Relaxed structures from a DFT study of interstitial O near the interface of amorphous HfO2 on amorphous Al2O3

They can include metastable forms and reference structures, such as a clean host or a free molecule. Learned potentials proposed many of the starting structures, and made any amorphous part.

A periodic cell (Al52Hf40O159), relaxed in r2SCAN:
251
Lattice="11 0 0 0 11 0 0 0 23.3476" pbc="T T T"
Al 3.321 7.158 0.014
O 0.767 4.513 0.145
Hf 0.068 6.55 0.234
Hf 1.2 9.5 0.34
Hf 4.7 2.297 0.449
O 2.429 0.169 0.537
O 9.683 3.075 0.51
O 3.77 5.449 0.525
O 7.119 7.24 0.601
Hf 8.176 1.849 0.801
Hf 8.093 8.904 1.041
Hf 4.514 9.987 0.96
O 10.072 8.234 1.134
O 1.755 7.601 1.16
O 4.432 7.827 1.32
O 8.556 10.947 1.365
O 7.496 4.968 1.586
O 0.995 1.938 1.693
O 6.325 9.799 1.781
Hf 5.368 5.816 1.851
O 4.438 1.147 2.017
O 5.084 3.755 1.956
O 10.215 5.669 2.01
Hf 0.084 3.784 2.156
O 0.898 9.84 2.352
O 7.123 1.748 2.681
O 3.453 9.938 2.65
Hf 2.361 0.725 2.769
O 1.66 4.411 3.045
Hf 2.907 7.999 3.064
Hf 10.682 8.306 3.142
O 8.47 9.022 3.14
Hf 8.44 5.275 3.338
O 3.915 6.281 3.317
Hf 7.402 10.82 3.273
O 9.558 3.524 3.537
O 6.603 6.471 3.479
Hf 5.283 2.635 3.683
O 1.2 7.157 3.694
O 9.413 0.691 3.887
O 3.474 1.853 4.131
O 9.421 6.964 4.187
O 7.099 3.977 4.333
O 1.31 0.818 4.469
O 4.505 4.237 4.613
Hf 2.597 5.177 4.607
O 6.295 9.721 4.628
Hf 7.45 7.933 4.734
Hf 8.367 2.493 5.014
O 3.201 8.515 4.956
O 10.768 9.133 4.973
O 8.58 0.286 5.063
O 6.368 1.663 5.235
Hf 10.806 0.073 5.525
O 1.891 3.529 5.569
Hf 5.711 5.553 5.648
O 7.742 6.045 5.746
O 5.752 7.583 5.869
Hf 4.637 9.294 5.995
O 4.154 0.266 6.078
Hf 2.619 1.64 6.102
O 10.266 2.037 6.148
O 10.061 5.103 6.133
O 1.329 6.073 6.053
Hf 10.515 7.191 6.102
O 8.553 8.601 6.232
O 3.811 5.856 6.483
O 1.408 0.01 6.846
O 8.127 3.177 6.864
O 4.292 2.823 7.016
Hf 0.638 4.152 7.022
Hf 5.631 1.251 7.199
O 0.904 8.213 7.332
O 6.275 4.994 7.519
Hf 8.42 5.105 7.481
O 9.906 10.609 7.453
O 7.707 0.834 7.602
Hf 7.922 9.843 7.598
O 5.878 10.113 7.648
Hf 2.555 6.966 7.662
O 1.571 2.431 7.832
O 3.69 8.708 7.833
O 9.576 6.928 7.867
Hf 9.43 1.796 8.073
O 10.06 3.808 8.411
O 1.481 5.356 8.413
Hf 0.64 9.926 8.4
Hf 4.843 4.048 8.609
O 3.846 0.789 8.663
O 5.976 2.388 8.922
O 4.095 5.918 9.292
O 10.998 0.827 9.381
O 8.374 9.228 9.382
Hf 4.267 9.929 9.418
O 8.364 5.475 9.538
Hf 2.195 1.665 9.614
O 3.155 3.528 9.689
O 2.119 10.343 9.768
O 2.217 7.329 9.943
Hf 9.414 7.327 9.874
O 10.976 8.682 9.939
O 8.859 2.183 9.992
O 5.779 8.456 10.009
Hf 2.157 5.246 10.304
O 5.85 10.954 10.399
Hf 9.566 4.049 10.519
O 0.762 3.792 10.559
O 5.587 3.997 10.795
Hf 5.59 1.907 10.868
Hf 4.524 7.14 10.868
O 10.52 6.048 11.013
Hf 7.229 9.607 11.068
O 3.708 1.504 11.241
O 3.638 8.963 11.246
Hf 10.18 0.847 11.295
Hf 1.519 8.893 11.371
O 8.359 7.866 11.502
O 1.274 1.452 11.592
O 8.235 0.271 11.768
O 8.23 4.431 12.047
O 3.196 5.951 12.01
O 6.123 6.494 12.029
O 10.15 2.697 12.125
Al 6.495 4.75 12.058
O 10.969 10.117 12.105
Al 0.859 3.177 12.228
Al 2.734 1.212 12.724
O 6.461 2.076 12.693
Al 10.731 6.272 12.774
O 1.103 7.448 12.839
Al 7.466 7.325 12.976
O 6.81 9.091 13
O 0.629 4.774 13.105
O 2.119 10.449 13.207
Al 8.11 1.324 13.328
O 2.238 2.915 13.358
O 4.241 0.637 13.64
O 9.053 6.33 13.566
Al 2.727 6.604 13.628
O 9.807 0.72 13.688
O 6.563 4.579 13.853
Al 0.327 10.663 13.869
Al 8.353 4.532 13.97
O 3.528 8.19 13.996
Al 5.616 1.542 14.186
O 8.618 2.8 14.3
Al 3.569 10.013 14.254
O 7.008 0.469 14.529
O 4.356 5.855 14.481
Al 1.515 4.085 14.675
O 6.736 7.289 14.738
Al 6.82 9.705 14.667
O 0.863 1.195 14.874
Al 10.213 2.108 14.908
Al 4.881 7.521 15.015
Al 5.367 4.598 15.127
O 1.936 5.835 15.074
O 10.819 9.624 15.209
O 10.828 3.797 15.345
O 5.165 9.491 15.299
O 5.212 2.786 15.395
O 8.219 9.163 15.607
O 8.415 5.188 15.791
O 3.064 10.809 15.772
Al 8.201 7.282 15.873
Al 2.184 1.341 16.033
O 2.4 3.194 15.984
O 9.975 7.062 16.203
O 9.657 1.2 16.323
Al 9.318 10.402 16.343
Al 10.244 5.172 16.431
Al 0.049 8.439 16.5
O 4.287 7.33 16.679
Al 2.281 6.254 16.808
O 5.841 4.882 16.873
Al 4.335 10.296 16.994
O 1.619 7.914 17.148
Al 5.507 2.382 17.163
Al 7.625 4.655 17.323
O 0.728 5.493 17.349
O 5.309 0.706 17.355
O 7.247 2.842 17.359
O 7.351 7.158 17.47
Al 8.518 1.648 17.556
O 10.339 9.681 17.63
O 8.008 10.973 17.591
O 2.487 1.544 17.741
Al 2.535 3.383 17.776
Al 5.605 7.611 17.802
O 9.59 4.373 17.934
O 3.191 5.167 17.902
O 5.51 9.324 18.02
O 2.953 10.067 18.195
O 4.41 3.155 18.412
Al 4.903 4.973 18.451
Al 2.114 8.652 18.681
Al 6.846 10.267 18.672
O 1.17 3.533 18.949
Al 0.161 5.036 19.023
O 9.139 2.049 19.127
O 7.616 5.126 19.06
Al 2.688 0.503 19.245
O 5.317 6.578 19.169
Al 10.69 10.37 19.23
Al 8.008 6.978 19.251
O 0.858 0.627 19.549
O 9.727 6.886 19.498
O 7.643 8.874 19.478
Al 8.82 3.84 19.578
O 0.681 8.985 19.672
O 3.063 7.917 19.939
O 1.119 6.249 19.959
O 6.705 0.433 20.085
Al 1.002 2.297 20.2
O 2.756 1.986 20.287
O 5.357 4.436 20.266
Al 3.981 3.207 20.384
O 9.454 10.781 20.392
Al 8.27 1.28 20.52
O 10.269 4.225 20.542
Al 0.006 7.554 20.451
O 3.789 10.645 20.531
O 7.834 3.044 20.848
Al 2.696 6.307 20.771
Al 5.733 6.095 20.975
O 7.269 6.991 20.981
O 2.988 4.529 21.119
Al 3.989 8.89 21.134
Al 7.253 8.73 21.185
Al 5.289 0.315 21.255
O 5.074 2.247 21.421
O 5.671 9.382 21.542
Al 6.387 3.493 21.637
O 4.334 6.97 21.712
O 0.491 2.414 21.913
Al 9.544 10.643 22.143
O 0.082 8.087 22.16
O 8.49 1.037 22.297
Al 10.388 3.871 22.348
O 6.406 5.099 22.401
O 1.954 6.35 22.421
O 8.404 9.3 22.406
O 9.454 5.537 22.718
O 3.126 8.972 22.774
Al 2.519 4.566 22.896
O 0.083 10.96 22.898
O 5.181 0.403 23.036
O 2.834 2.804 23.24
Al 1.354 1.557 23.295
O 6.632 2.732 23.305
Al 7.789 5.713 23.328

A periodic cell (Al52Hf40O159), relaxed in r2SCAN:
251
Lattice="11 0 0 0 11 0 0 0 23.3476" pbc="T T T"
Al 3.342 7.166 0.039
O 0.785 4.519 0.138
Hf 0.08 6.563 0.224
Hf 1.24 9.522 0.346
Hf 4.731 2.295 0.438
O 2.459 0.184 0.517
O 9.703 3.078 0.509
O 3.785 5.464 0.552
O 7.129 7.267 0.613
Hf 8.202 1.834 0.811
Hf 4.563 9.995 0.988
Hf 8.101 8.944 1.128
O 1.74 7.624 1.202
O 10.06 8.207 1.156
O 4.46 7.824 1.349
O 8.603 10.965 1.472
O 7.532 4.975 1.555
O 1.017 1.938 1.669
Hf 5.429 5.819 1.838
O 5.114 3.754 1.946
O 6.325 9.804 1.909
O 4.441 1.151 2.011
O 10.258 5.66 2.017
Hf 0.12 3.77 2.137
O 0.885 9.886 2.334
O 7.098 1.75 2.618
O 3.441 9.938 2.627
Hf 2.347 0.715 2.763
O 1.701 4.39 3.03
Hf 3.028 7.985 3.119
Hf 10.808 8.242 3.111
O 8.495 9.03 3.193
Hf 8.48 5.259 3.295
O 4.032 6.26 3.373
Hf 7.416 10.892 3.431
O 9.574 3.474 3.502
O 6.697 6.493 3.453
Hf 5.295 2.578 3.63
O 1.34 7.112 3.728
O 3.493 1.785 4.139
O 9.501 6.931 4.162
O 7.114 3.986 4.34
O 1.261 0.864 4.447
O 9.025 0.565 4.453
O 4.513 4.15 4.608
Hf 2.619 5.157 4.603
Hf 7.621 7.921 4.742
O 10.911 9.122 4.896
Hf 8.434 2.504 5.035
O 3.341 8.595 4.961
O 6.61 9.787 5.015
O 6.477 1.548 5.103
Hf 10.789 0.05 5.476
O 1.913 3.509 5.564
Hf 5.751 5.414 5.603
O 5.724 7.535 5.624
O 7.746 6.064 5.768
O 4.205 0.28 6.101
Hf 2.628 1.629 6.117
O 10.053 5.057 6.094
O 1.357 6.025 6.061
Hf 10.551 7.171 6.104
O 10.287 2.066 6.172
O 8.825 8.561 6.184
Hf 4.669 9.334 6.194
O 3.867 5.887 6.434
O 1.425 0.008 6.829
O 8.078 3.137 6.892
O 4.329 2.837 7.013
Hf 0.629 4.12 7.008
O 6.186 7.992 6.962
Hf 5.686 1.29 7.189
O 0.928 8.188 7.324
O 7.744 0.757 7.416
Hf 7.821 9.745 7.438
O 9.898 10.585 7.389
O 6.275 4.937 7.485
Hf 8.43 5.08 7.481
Hf 2.572 6.927 7.668
O 1.573 2.43 7.828
O 9.627 6.848 7.865
O 3.625 8.744 7.888
O 5.798 10.299 7.859
Hf 9.415 1.741 8.057
O 10.046 3.789 8.398
O 1.482 5.334 8.407
Hf 0.632 9.924 8.362
Hf 4.857 4.043 8.64
O 3.786 0.847 8.702
O 5.993 2.354 8.946
O 4.083 5.93 9.258
O 8.292 9.193 9.259
O 10.968 0.812 9.36
O 8.33 5.461 9.521
Hf 4.232 9.996 9.473
Hf 2.156 1.691 9.633
O 3.151 3.543 9.685
Hf 9.396 7.326 9.838
O 2.075 10.352 9.782
O 2.195 7.313 9.946
O 10.94 8.688 9.908
O 8.83 2.164 9.959
O 5.735 8.483 10.02
Hf 2.13 5.238 10.309
Hf 9.538 4.033 10.496
O 5.773 10.959 10.543
O 0.752 3.764 10.55
O 5.576 4.017 10.78
Hf 5.542 1.918 10.897
Hf 4.489 7.157 10.853
O 10.505 6.039 10.984
Hf 7.221 9.605 11.018
Hf 10.159 0.833 11.282
O 3.655 1.543 11.269
O 3.591 8.96 11.267
Hf 1.482 8.89 11.355
O 8.345 7.872 11.463
O 1.227 1.441 11.615
O 8.222 0.269 11.749
O 8.213 4.439 12.029
Al 6.482 4.775 12.044
O 3.187 5.942 12.01
O 6.102 6.514 12.013
O 10.105 2.694 12.096
O 10.939 10.102 12.105
Al 0.814 3.171 12.232
Al 2.695 1.218 12.747
O 6.441 2.092 12.698
Al 10.708 6.271 12.749
O 1.085 7.439 12.827
Al 7.454 7.342 12.954
O 6.821 9.1 12.973
O 0.586 4.768 13.098
O 2.094 10.455 13.215
Al 8.098 1.333 13.313
O 2.197 2.92 13.362
O 9.033 6.343 13.545
Al 2.716 6.608 13.626
O 4.21 0.656 13.661
O 9.797 0.73 13.679
O 6.554 4.605 13.84
Al 0.308 10.664 13.866
Al 8.342 4.543 13.954
O 3.505 8.195 14.011
Al 5.602 1.546 14.195
O 8.609 2.81 14.29
Al 3.545 10.017 14.259
O 7 0.473 14.514
O 4.344 5.871 14.493
Al 6.816 9.705 14.645
Al 1.498 4.08 14.676
O 6.728 7.308 14.729
O 0.846 1.193 14.886
Al 10.196 2.108 14.913
Al 4.873 7.538 15.02
Al 5.369 4.618 15.124
O 1.919 5.83 15.068
O 10.804 9.626 15.209
O 5.16 9.502 15.287
O 5.213 2.813 15.386
O 10.817 3.795 15.352
O 8.208 9.17 15.605
O 8.407 5.197 15.785
O 3.038 10.789 15.785
Al 8.195 7.289 15.867
Al 2.173 1.332 16.043
O 2.389 3.19 15.987
O 9.972 7.067 16.196
O 9.629 1.198 16.319
Al 9.311 10.398 16.344
Al 10.234 5.174 16.429
Al 0.049 8.442 16.497
O 4.309 7.356 16.692
Al 2.258 6.247 16.804
O 5.845 4.89 16.877
Al 4.347 10.297 16.986
O 1.622 7.916 17.146
Al 5.5 2.404 17.152
O 5.281 0.734 17.299
Al 7.631 4.655 17.326
O 7.243 2.844 17.37
O 0.712 5.501 17.357
O 7.367 7.166 17.481
Al 8.503 1.639 17.566
O 10.34 9.683 17.63
O 8.009 10.96 17.613
O 2.479 1.544 17.751
Al 2.535 3.384 17.777
Al 5.625 7.625 17.812
O 9.577 4.365 17.928
O 3.189 5.178 17.892
O 5.539 9.344 18.03
O 2.978 10.065 18.21
O 4.404 3.168 18.414
Al 4.901 4.985 18.448
Al 2.133 8.65 18.679
Al 6.891 10.231 18.716
O 1.173 3.544 18.954
Al 0.156 5.048 19.035
O 9.145 2.036 19.131
O 7.621 5.124 19.07
O 5.333 6.586 19.179
Al 10.703 10.369 19.229
Al 2.702 0.503 19.253
Al 8.023 6.963 19.267
O 9.747 6.862 19.497
O 7.666 8.842 19.525
O 0.869 0.623 19.56
Al 8.823 3.828 19.576
O 0.692 8.98 19.662
O 1.131 6.246 19.978
O 3.072 7.922 19.952
O 6.723 0.424 20.098
Al 1.012 2.299 20.195
O 2.766 1.99 20.291
O 5.37 4.434 20.268
Al 3.991 3.212 20.391
Al 0.018 7.555 20.45
O 9.464 10.762 20.396
Al 8.289 1.27 20.537
O 10.268 4.223 20.542
O 3.803 10.646 20.553
Al 2.708 6.316 20.788
O 7.848 3.034 20.855
Al 5.739 6.089 20.981
O 7.296 6.964 21.022
O 3.006 4.541 21.132
Al 4.005 8.888 21.149
Al 7.276 8.705 21.241
Al 5.311 0.307 21.266
O 5.083 2.244 21.429
Al 6.403 3.49 21.645
O 5.69 9.372 21.551
O 4.35 6.973 21.724
O 0.507 2.42 21.908
Al 9.569 10.617 22.146
O 0.084 8.097 22.157
O 8.513 1.012 22.313
Al 10.399 3.874 22.348
O 6.397 5.097 22.419
O 1.974 6.371 22.443
O 8.409 9.306 22.463
O 9.472 5.548 22.716
O 3.159 8.968 22.8
Al 2.543 4.577 22.911
O 0.109 10.957 22.886
O 5.237 0.394 23.051
O 2.862 2.816 23.237
Al 1.385 1.566 23.275
O 6.66 2.725 23.298
Al 7.799 5.756 23.294

A periodic cell (Al52Hf40O159, charge +1, net moment 1 μB), relaxed in HSE06:
251
Lattice="11 0 0 0 11 0 0 0 23.3476" pbc="T T T"
O 0.75 4.556 0.131
Hf 10.984 6.577 0.226
Hf 1.211 9.595 0.281
O 2.409 0.258 0.422
Hf 4.726 2.306 0.422
O 9.679 3.061 0.508
O 3.769 5.502 0.52
O 6.998 7.261 0.638
Hf 8.177 1.812 0.787
Hf 4.521 10.04 0.976
O 1.683 7.646 1.136
Hf 7.979 8.944 1.137
O 9.877 8.12 1.189
O 4.391 7.848 1.294
O 8.523 10.949 1.506
O 7.447 5.022 1.584
O 1.037 2 1.662
Hf 5.375 5.853 1.841
O 4.375 1.103 1.956
O 5.063 3.759 1.951
O 10.164 5.619 1.997
O 6.228 9.822 2
Hf 0.078 3.807 2.144
O 0.696 9.943 2.221
O 3.187 9.909 2.48
O 7.045 1.751 2.591
Hf 2.366 0.802 2.718
Hf 2.811 7.915 2.84
O 1.619 4.461 3.086
Hf 10.607 8.453 3.123
O 8.414 9.056 3.224
Hf 8.444 5.279 3.303
O 3.855 6.282 3.291
O 9.555 3.503 3.515
O 6.599 6.493 3.543
Hf 7.413 10.939 3.482
Hf 5.36 2.667 3.663
O 1.148 7.32 3.724
O 3.57 1.817 4.134
O 9.444 6.962 4.163
O 7.113 3.97 4.33
O 4.355 8.797 4.267
O 9.061 0.641 4.434
O 1.347 0.869 4.436
O 4.561 4.251 4.633
Hf 2.659 5.116 4.633
Hf 7.579 7.907 4.816
O 3.221 8.688 4.942
O 10.767 9.231 4.953
O 6.536 1.539 5.099
Hf 8.456 2.553 5.058
O 6.793 9.84 5.223
Hf 10.837 0.153 5.471
O 1.977 3.472 5.585
Hf 5.764 5.561 5.664
O 7.794 6.01 5.765
O 1.364 6 6.044
O 5.873 7.602 5.971
O 4.29 0.233 6.096
Hf 2.714 1.61 6.12
O 10.083 5.022 6.077
Hf 10.579 7.131 6.053
O 10.339 2.113 6.197
O 8.784 8.422 6.316
Hf 4.867 9.315 6.314
O 3.841 6.026 6.375
O 1.474 0.007 6.81
O 8.113 3.156 6.925
O 4.423 2.813 7.019
Hf 0.659 4.083 6.999
Hf 5.722 1.267 7.227
O 0.99 8.204 7.267
Hf 7.997 9.823 7.445
O 9.943 10.627 7.367
O 7.777 0.814 7.498
O 6.289 4.995 7.529
Hf 8.479 5.08 7.491
Hf 2.554 6.922 7.707
O 1.648 2.396 7.827
O 5.935 10.137 7.826
O 9.773 6.769 7.879
O 3.735 8.688 7.901
Hf 9.463 1.785 8.098
O 10.098 3.793 8.418
O 1.58 5.258 8.384
Hf 0.678 9.928 8.35
O 3.891 0.777 8.669
Hf 4.945 4.02 8.699
O 6.047 2.324 8.98
O 4.152 5.886 9.312
O 8.359 9.169 9.26
O 0.009 0.789 9.358
O 8.378 5.465 9.529
Hf 4.283 9.943 9.524
Hf 2.23 1.65 9.624
O 3.223 3.491 9.698
Hf 9.449 7.306 9.83
O 2.131 10.331 9.751
O 2.207 7.268 9.902
O 10.996 8.685 9.884
O 8.905 2.17 9.992
O 5.78 8.459 10.05
Hf 2.205 5.205 10.302
Hf 9.597 4.049 10.53
O 5.843 10.925 10.507
O 0.807 3.771 10.559
O 5.63 3.972 10.806
Hf 5.595 1.869 10.924
Hf 4.558 7.115 10.891
O 10.53 6.031 11.002
Hf 7.291 9.579 11.028
Hf 10.205 0.844 11.303
O 3.707 1.456 11.253
O 3.608 8.913 11.252
Hf 1.5 8.866 11.354
O 8.4 7.853 11.465
O 1.286 1.438 11.589
O 8.261 0.263 11.744
O 8.256 4.414 12.046
O 3.218 5.939 12.006
O 6.165 6.478 12.018
O 10.176 2.702 12.112
Al 6.533 4.737 12.069
O 10.989 10.098 12.1
Al 0.879 3.164 12.234
Al 2.735 1.193 12.746
O 6.473 2.064 12.719
Al 10.746 6.251 12.763
O 1.112 7.429 12.816
Al 7.512 7.317 12.96
O 6.876 9.075 12.969
O 0.655 4.763 13.098
O 2.125 10.45 13.228
Al 8.123 1.303 13.327
O 2.241 2.892 13.367
O 9.074 6.313 13.55
Al 2.745 6.592 13.632
O 4.251 0.633 13.652
O 9.835 0.724 13.658
O 6.585 4.578 13.854
Al 0.339 10.655 13.877
Al 8.373 4.52 13.976
O 3.53 8.182 13.999
Al 5.633 1.516 14.216
O 8.63 2.784 14.288
Al 3.578 10.007 14.27
O 7.028 0.437 14.516
O 4.376 5.855 14.474
Al 6.835 9.667 14.646
Al 1.516 4.075 14.681
O 6.756 7.306 14.724
O 0.858 1.186 14.894
Al 10.217 2.099 14.909
Al 4.89 7.522 15.015
Al 5.385 4.596 15.123
O 1.948 5.824 15.071
O 10.809 9.621 15.207
O 10.823 3.797 15.336
O 5.174 9.483 15.275
O 5.23 2.788 15.392
O 8.22 9.157 15.623
O 8.416 5.182 15.792
O 3.073 10.81 15.782
Al 8.2 7.287 15.885
Al 2.185 1.339 16.043
O 2.396 3.188 15.989
O 9.97 7.061 16.199
O 9.629 1.192 16.311
Al 10.235 5.169 16.429
Al 9.313 10.396 16.351
Al 0.041 8.438 16.496
O 4.31 7.329 16.677
Al 2.262 6.249 16.806
O 5.843 4.868 16.874
Al 4.337 10.312 17.006
O 1.613 7.915 17.143
Al 5.507 2.401 17.164
O 5.305 0.726 17.333
Al 7.627 4.656 17.331
O 0.714 5.495 17.346
O 7.249 2.843 17.374
O 7.351 7.147 17.478
Al 8.509 1.639 17.562
O 10.349 9.686 17.629
O 8.014 10.961 17.614
O 2.467 1.551 17.751
Al 2.525 3.388 17.78
Al 5.612 7.618 17.804
O 9.581 4.375 17.938
O 3.18 5.174 17.898
O 5.513 9.335 18.017
O 2.948 10.079 18.205
O 4.394 3.164 18.41
Al 4.891 4.976 18.437
Al 2.098 8.665 18.67
Al 6.857 10.25 18.689
O 1.158 3.549 18.949
Al 0.141 5.048 19.021
O 9.138 2.037 19.132
O 7.613 5.118 19.073
Al 2.673 0.518 19.25
O 5.32 6.574 19.165
Al 10.682 10.377 19.232
Al 7.996 6.963 19.266
O 9.714 6.88 19.502
O 7.615 8.845 19.502
O 0.842 0.636 19.564
Al 8.815 3.827 19.578
O 0.671 8.991 19.677
O 3.052 7.933 19.925
O 1.1 6.262 19.953
O 6.696 0.435 20.081
Al 0.99 2.313 20.192
O 2.742 2.005 20.291
O 5.357 4.427 20.256
Al 3.969 3.224 20.389
Al 10.987 7.561 20.447
O 9.417 10.745 20.38
Al 8.263 1.266 20.522
O 10.254 4.228 20.547
O 3.784 10.672 20.531
Al 2.679 6.327 20.745
O 7.838 3.027 20.856
Al 5.72 6.085 20.957
O 7.263 6.973 21.014
O 2.989 4.565 21.11
Al 3.975 8.919 21.105
Al 5.294 0.313 21.248
Al 7.223 8.711 21.209
O 5.055 2.261 21.447
O 5.651 9.389 21.522
Al 6.391 3.496 21.63
O 4.334 6.988 21.68
O 0.497 2.446 21.91
Al 9.493 10.575 22.122
O 0.007 8.095 22.163
O 8.457 0.984 22.303
Al 10.363 3.882 22.351
O 6.368 5.099 22.4
O 1.949 6.399 22.406
O 8.314 9.296 22.479
O 9.403 5.543 22.725
O 3.136 8.999 22.755
O 0.018 10.924 22.844
Al 2.514 4.632 22.883
O 5.245 0.399 23.038
O 2.867 2.885 23.233
Al 1.418 1.683 23.264
O 6.648 2.745 23.298
Al 7.733 5.767 23.309
Al 3.356 7.188 23.275
